Computed values

When an atomically thin sheet of TaMoTe4 (+2% equibiaxial in-plane strain) is calculated with GGA-PBE, the work function is 5.02 eV.
When a sheet of VS2 is calculated with GGA-PBE, the work function is 5.90 eV.
We ran GGA-PBEsol on a sheet of Sb2TaNbS8 and found that its work function is 5.54 eV.
We ran r²SCAN on an atomically thin sheet of Mo2ReS3Se3 (remark: doubtful) and found that its work function is 4.20 eV.
We ran r²SCAN on a sheet of HfNbS4 (+2% biaxial strain in its plane) and found that its work function is 5.44 eV.
We ran MS2 on a sheet of NaGaSSe (on the lattice of InGaSSe) (remark: doubtful) and found that its work function is 7.59 eV.
When an atomically thin sheet of TaS2 (tantalum disulphide) is calculated with LDA, the work function is 5.28 eV.
We ran r2SCAN+rVV10 on an atomically thin sheet of TaWS3Se (-2% in-plane uniaxial strain perpendicular to the shortest lattice vector) (remark: doubtful) and found that its work function is 5.75 eV.
We ran GGA-PBEsol on a sheet of TaPtS3Se (+1% biaxial strain in its plane) and found that its work function is 4.99 eV.
We ran GGA-PBE on a sheet of SnSTe (+0.5% biaxial strain in its plane) (remark: doubtful) and found that its work function is 5.76 eV.
We ran HSEsol on an atomically thin sheet of WPt2Te6 and found that its work function is 4.17 eV.
We ran GGA-PBE on an atomically thin sheet of Ga2Te2S and found that its work function is 5.04 eV.
When a sheet of Sr2CuO2I2 is calculated with GGA-PBEsol, the work function is 6.08 eV.
When an atomically thin sheet of NbWTe4 (+0.75% in-plane uniaxial strain perpendicular to the shortest lattice vector) is calculated with GGA-PBEsol, the work function is 5.00 eV.
We ran HSEsol on a sheet of Nb2S3Se (on the lattice of Mo2S3Se) (remark: doubtful: this k-mesh is coarse for a metal) and found that its work function is 6.08 eV.
When an atomically thin sheet of Cd2AsCl is calculated with PBE+D3(BJ) (remark: doubtful), the work function is 4.52 eV.